Computed values

According to r²SCAN, trigonal In3AlNSb3 [P3m1] (at the lattice parameters of In3AlNAs3) has a mean distance to the nearest neighbour of 2.395 Å and a mean distance from the Sb site to its 4 nearest neighbours of 2.577 Å.
According to r²SCAN, monoclinic InAl2Ga2Sb5 [Cm] (ordered variant in Cm) has a hole mass (harmonic mean over directions) of 0.129 m_e and an energy relative to the Imm2 order of -0.758 meV/atom.
According to SOGGA11, rhombohedral Mn2NiMoO6 [R3] (at p = 6 GPa) has a density of states within about 0.2 eV of the Fermi level of 0.543 states/eV per atom, a spin polarisation near the Fermi level of -41.90 % and a largest spin moment on one atom of 3.894 μB.
According to SevenNet-0 (machine-learned potential), cubic Cd3HgTe4 [Pm-3m] has a volume of 29 Å³ per atom.
According to SevenNet-0 (machine-learned potential), orthorhombic VMoRh10 [Imm2] has a formation energy of -0.2 eV per atom.
According to GGA-PBEsol, tetragonal Hf3NbO8 [P-4m2] ((001) in-plane biaxial strain of -2.25%, no out-of-plane cell relaxation) has an energy relative to the unstrained cell of 23.66 meV/atom and a mean in-plane stress, positive in tension of -16.16 GPa.
According to LDA, tetragonal Co3Pd5 [P4/mmm] has a density of states within about 0.2 eV of the Fermi level of 1.045 states/eV per atom, a spin polarisation near the Fermi level of -67.73 %, a shear modulus (Hill average) of 99.91 GPa, a Young's modulus (Hill average) of 262.1 GPa, an elastic constant C11 of 396.6 GPa and an elastic constant C12 of 113.2 GPa.
According to GW (G0W0 from PBE), delafossite YCuO2 [R-3m] ((10-10) in-plane biaxial strain of +2.4%, no out-of-plane cell relaxation) has a computed smallest direct gap of 3.900 eV.
According to BEEF-vdW, rhombohedral Sb4S3 [R-3m] has a volume of 28 Å³ per atom.
According to MACE-MPA-0 (machine-learned potential), monoclinic Pt6Mn5Cu [C2/m] (remark: not the ground state) has a shear modulus (Hill average) of 60.03 GPa, a Young's modulus (Hill average) of 160.2 GPa, a Poisson's ratio (Hill average) of 0.334, a longitudinal speed of sound in a polycrystal of 4.162 km/s, a transverse speed of sound in a polycrystal of 2.077 km/s and an elastic Debye temperature of 281.3 K.
At the r²SCAN level, tetragonal Ba4Zr3Se10 [I4/mmm] shows a lattice constant a of 5.244 Å, a lattice constant c of 37.24 Å, a density of 5.229 g/cm³ and a mean distance to the nearest neighbour of 2.811 Å.
According to r²SCAN, orthorhombic Ti5In3 [Cmmm] has a density of states within about 0.2 eV of the Fermi level of 1.099 states/eV per atom, a shear modulus (Hill average) of 49.62 GPa, a Young's modulus (Hill average) of 129.0 GPa, a Poisson's ratio (Hill average) of 0.300, a longitudinal speed of sound in a polycrystal of 5.163 km/s and a transverse speed of sound in a polycrystal of 2.758 km/s.
According to r2SCAN+D3(BJ), triclinic C12H12N2Se2 [P-1] (at p = 3 GPa) has a computed band gap of 2.0 eV.
At the HSE12s level, Cu2Cr3SbSe8 [R-3m] (spins parallel) shows a magnetic moment of 0.6 μB per atom.
At the r²SCAN level, orthorhombic Ta5Al [Cmmm] (+2.25% [010] uniaxial strain) shows a density of states within about 0.2 eV of the Fermi level of 0.948 states/eV per atom, an energy relative to the unstrained cell of 4.755 meV/atom and a uniaxial stress, positive in tension of 3.978 GPa.
According to r²SCAN, orthorhombic TiSi [Cmmm] (+1.5% [001] uniaxial strain) has a longest distance from Si to its first shell of neighbours of 2.820 Å and a mean transverse strain of -0.522 %.
At the GGA-PBEsol level, cubic NpZn3 [Pm-3m] (remark: not the ground state) shows a density of states within about 0.4 eV of the Fermi level of 2.326 states/eV per atom, a shear modulus (Hill average) of 21.40 GPa, a Young's modulus (Hill average) of 58.62 GPa, a highest zone-centre vibration of the computed cell of 158.8 cm⁻¹, a largest spin moment on one atom of 3.631 μB and a Poisson's ratio (Hill average) of 0.370.
At the r²SCAN level, Pd7Al [I4/mmm] shows a density of states within about 0.2 eV of the Fermi level of 1.047 states/eV per atom.
At the LAK level, Sr2SnZr3O9 [P4/mmm] (remark: doubtful: it includes the strain energy of another functional's geometry) shows a formation energy of -3.3 eV per atom.
At the r2SCAN+D3(BJ) level, monoclinic C20H8N2S4 [P2_1] (remark: doubtful: it relaxed to a cell whose proportions differ from the given one's by over 8%; without LO-TO splitting) shows a highest zone-center phonon of 3245 cm⁻¹.
At the PET-OMat-S (machine-learned potential) level, tetragonal NiRu4 [I4/mmm] shows a formation energy of 0.1 eV per atom.
At the WC level, monoclinic SrCr2O5 [P2_1/m] (remark: doubtful: it includes the strain energy of another functional's geometry) shows a formation energy of -2.3 eV per atom.
At the r2SCAN+rVV10 level, monoclinic MoSe2 [C2/m] (at p = 0.5 GPa) shows a longest distance from Se to its first shell of neighbours of 2.635 Å and a change in volume of -1.475 %.
At the PET-OMAD-S (machine-learned potential) level, Hf5VC6 [C2/m] (remark: without LO-TO splitting) shows a highest zone-center phonon of 708 cm⁻¹.
According to CHGNet 0.3.0 (machine-learned potential), orthorhombic WMo3VC5 [Amm2] (-1% [001] uniaxial strain) has an energy relative to the unstrained cell of 0.880 meV/atom and a uniaxial stress, positive in tension of -2.691 GPa.
At the r2SCAN+rVV10 level, cubic SiH4 [I-43m] (under biaxial strain of -2.4% in the (111) plane) shows a volume of 12 Å³ per atom.
At the GGA-PBEsol level, orthorhombic Cd6MgZnS6Se2 [Fmm2] (under biaxial strain of +2.4% in the (010) plane) shows an electron effective mass of 0.12 electron masses.
According to GGA-PBEsol, monoclinic Mo4Mn5CrCo2 [C2/m] has a bulk modulus of 302 GPa.
At the r2SCAN+rVV10 level, orthorhombic KMn2Br7 [Cmmm] (remark: not the ground state) shows a magnetic moment of 0.8 μB per atom.
According to MS1, cubic MoCr4Al [F-43m] (+1.5% [110] uniaxial strain) has a density of states within about 0.2 eV of the Fermi level of 0.521 states/eV per atom, an energy relative to the unstrained cell of 2.304 meV/atom and a uniaxial stress, positive in tension of 3.918 GPa.
According to LDA, 1T-Nb2CS2 (at p = 0.5 GPa) has a density of states within about 0.2 eV of the Fermi level of 0.263 states/eV per atom.
At the r2SCAN+rVV10 level, CS2 [P42/mnm] (at 0.5 GPa) shows a lowest optical phonon at the zone centre (negative if imaginary) of 66.22 cm⁻¹.